r2SCAN+rVV10 run on Cr₂AuTe₄ [No. 227] finished: states at Fermi level with spin-orbit coupling = 0.29 per eV per atom
r2SCAN meta-GGA run on PaInNiS₃ [No. 63] finished: energy of formation = -1.19 eV/atom
r2SCAN meta-GGA run on SnCuNi₂ [No. 59] finished: quadrupole coupling size (Cu) = 4.99 MHz, highest NQR line (Cu) = 2.51 MHz, field gradient Vzz (Sn) = 2.22 ×10²¹ V/m², field gradient's asymmetry (Sn) = 0.13
r2SCAN+rVV10 shifted to the HSE06 gap run on NbBaCsS₄ [No. 11] finished: refractive index at long wavelengths = 2.17, electronic permittivity = 4.72, refractive index at 589 nm = 2.30, birefringence at long wavelengths = 0.072, birefringence at 589 nm = 0.092, Abbe number = 12
r2SCAN meta-GGA run on InTa₄C₃ [No. 194] finished: nearest neighbours (Ta–C) = 2.16 Å, nearest neighbours (Ta–In) = 3.04 Å
HSE06 hybrid DFT run on Tl₂KCs₃H₆ [No. 164] finished: computed least direct gap = 2.58 eV, computed band gap with spin-orbit coupling = 2.04 eV, computed least direct gap with spin-orbit coupling = 2.42 eV
r2SCAN+rVV10 run on TiBiS₂ [No. 156] finished: volume = 21.1 Å³/atom
r2SCAN meta-GGA run on Zr2Mn3Si4 [P21/c] finished: net moment = 0.00 μB/atom
r2SCAN+rVV10 run on Ba₂Se [No. 164] finished: permittivity at 633 nm (ε1) = 2.4, permittivity at 633 nm (ε2) = 1.9
r2SCAN meta-GGA run on IrSrF₆ [No. 148] finished: density = 5.12 g/cm³
r2SCAN meta-GGA run on TaTi₂ScN₄ [No. 10] finished: energy of formation = -1.80 eV/atom
r2SCAN+rVV10 run on BiSn₂In [No. 160] finished: colour CIELAB (L*) = 90, colour CIELAB (a*) = 1, colour CIELAB (b*) = 1, colour CIELAB (C*) = 2
r2SCAN shifted to the HSE06 gap run on Ag₂PS₃ [No. 14] finished: refractive index at long wavelengths = 2.48, electronic permittivity = 6.13, refractive index at 589 nm = 2.62, birefringence at long wavelengths = 0.074, birefringence at 589 nm = 0.090, Abbe number = 13
r2SCAN meta-GGA run on RuLaPF [No. 129], 99Ru Mössbauer resonance finished: isomer shift against Ru metal (Ru) = -0.37 mm/s, quadrupole coupling (Ru) = 0.21 mm/s, field gradient Vzz (Ru) = 2.69 ×10²¹ V/m², field gradient's asymmetry (Ru) = 0.00
r2SCAN meta-GGA run on InGa2N3 [Cc] finished: mean Bader basin volume (In) = 14.6 Å³, mean Bader basin volume (Ga) = 9.5 Å³, mean Bader basin volume (N) = 14.1 Å³
r2SCAN meta-GGA run on La2Hf2O7 [P21] finished: mean Bader basin volume (La) = 18.5 Å³, mean Bader basin volume (Hf) = 10.1 Å³, mean Bader basin volume (O) = 14.2 Å³
r2SCAN+rVV10 shifted to the HSE06 gap run on TaS₂Br [No. 63] finished: refractive index at long wavelengths = 3.07, electronic permittivity = 9.44, refractive index at 589 nm = 3.22, birefringence at long wavelengths = 0.932, birefringence at 589 nm = 0.774, onset of direct absorption at 1 per μm = 1.13 eV
r2SCAN meta-GGA run on Ba2Au6AlBi [R-3m] finished: colour CIELAB (L*) = 80, colour CIELAB (a*) = -3, colour CIELAB (b*) = 3, colour CIELAB (C*) = 4
r2SCAN shifted to the HSE06 gap run on RuP₄ [No. 15] finished: refractive index at long wavelengths = 3.79, electronic permittivity = 14.3, refractive index at 589 nm = 4.66, birefringence at long wavelengths = 0.180, birefringence at 589 nm = 0.487, onset of direct absorption at 1 per μm = 1.73 eV
r2SCAN+U run on Mg4MnO5 [C2/m] finished: distance to the next valence band of its spin = 0.05 eV
r2SCAN meta-GGA run on Ga₂Zn₅Ag₄ [No. 12] finished: permittivity at 633 nm (ε1) = -29, permittivity at 633 nm (ε2) = 25
r2SCAN+U run on Mo₂SrBa₃O₉ [No. 164] finished: gap slope with pressure = -21.7 meV/GPa, computed gap slope with log volume = 2.06 eV, computed least direct gap slope with log volume = 0.75 eV, log moment slope with log volume = 0.46, hydrostatic bulk modulus = 94.8 GPa
r2SCAN meta-GGA run on PaThLa₂N₄ [No. 10] finished: nearest neighbours (Pa–N) = 2.35 Å, nearest neighbours (Th–N) = 2.51 Å, nearest neighbours (La–N) = 2.67 Å
r2SCAN meta-GGA run on CaMnSb3 [Pbcm] finished: mean Bader basin volume (Ca) = 15.0 Å³, mean Bader basin volume (Mn) = 13.9 Å³, mean Bader basin volume (Sb) = 33.4 Å³